First-principles data

According to HSE06 ΔSCF on r²SCAN+rVV10 geometries, a surface Hf atom (bonded to 6 O; 1.1 Å below the surface's top heavy atom; one of 4 alike) of pristine monoclinic HfO₂(001) (remark: its lab check passed, but had no case like this; the surface is metastable, as it has a lower form; less sure for a transition metal in a compound) has a hafnium 4f7/2 core-electron binding energy shift (ΔCEBE) from the same level in the substrate of -0.14 eV.